When PtPb in P63/mmc is calculated with GGA-PBE, the density of states within about 0.2 eV of the Fermi energy is 0.526 states/eV per atom and the Fermi-surface average of vF is 7.402 10⁵ m/s.
We ran GGA-PBEsol on LaGeSi in P6₃/mmc, No. 194 and found that its theoretical density is 5.997 g/cm^3, its mean nearest-neighbour distance is 2.718 angstrom, its unit-cell edge length a is 4.254 angstrom, its lattice parameter c is 8.466 angstrom and its ⟨d⟩ from the Ge site to its 3 NNs is 2.456 angstrom.
When Hf₂TiCN₂ in P3̄m1, No. 164 is calculated with GGA-PBEsol, the basal-plane ρλ is 8.831 10⁻¹⁶ Ω m², the (ρλ)_c is 11.21 10⁻¹⁶ Ω m², the ν (Hill average) is 0.219, the longitudinal sound velocity vl (polycrystalline) is 6.812 km s⁻¹, the vt (polycrystal) is 4.085 km s⁻¹ and the Debye temperature (elastic) is 604.7 K.
When molybdenum tungsten carbide (MoWC₂) in P3̄m1, No. 164 is calculated with r²SCAN, the E_form is -0.02 eV/atom.
We ran LDA on SnOS in P2₁3, No. 198 (remark: doubtful: the gap is so narrow that the bands may be inverted) and found that its hole effective mass (harmonic mean over directions) is 1.292 m_0.
When w-BN in P63mc (+1.5% shear strain between [11-20] and [0001]) is calculated with revPBE, the electron band mass is 0.43 m_0.
When BGaP2 in P-4m2 is calculated with PBE+D3(BJ), the lowest Γ-point phonon frequency excluding acoustic modes (imaginary reported as negative) is 164.1 cm^-1.
When MoW₂ intermetallic in P3̄m1, No. 164 (using the TiW₂ cell parameters) is calculated with GGA-PBEsol, the basal-plane ρλ is 7.425 10⁻¹⁶ Ω m² and the (ρλ)_c is 7.285 10⁻¹⁶ Ω m².
When In₄P₃As in I4̄2m, No. 121 is calculated with GFN1-xTB (tight binding), the elastic tensor component C44 is 29.46 GPa, the ν (Hill average) is 0.341, the hardness (Vickers, empirical estimate) is 3.424 GPa, the longitudinal sound velocity vl (polycrystalline) is 4.402 km s⁻¹, the vt (polycrystal) is 2.165 km s⁻¹ and the Debye temperature (elastic) is 241.5 K.
We ran GGA-PBE on Zr₂VCN₂ in I4mm, No. 107 (remark: doubtful: it includes the strain energy of another functional's geometry) and found that its E_form is -1.14 eV/atom.
We ran r²SCAN on silver thallium iodide (AgTlI₂) in I4/mcm, No. 140 and found that its E_form is -0.65 eV/atom.
When marcasite-type OsAs₂ is calculated with GGA-PBEsol (remark: doubtful), the electron band mass is 0.30 m_0.